Crystal, Space group, System, Functional, Remark, Substitution energy E_sub [eV]
Nb2C, P-3m1, "Zr_Nb defect, 1/18 substitution", PET-OMat-S (machine-learned potential), -, -0.1
MgScSe2, P-3m1, "N substituting for Se (next to 3 Mg and 3 Sc), 1 in 18", PBEsol, -, 0.6
Y2RuFeSi2, P-4m2, "Ga substituting for Si, 1 in 8", r²SCAN+SOC, doubtful: it includes the strain energy of another functional's geometry, 0.9
Cu4Zn3, I4/mmm, "Mg_Zn defect (next to 6 Cu and 8 Zn), 1/15 substitution", HSE06, doubtful: it includes the strain energy of another functional's geometry, 0.0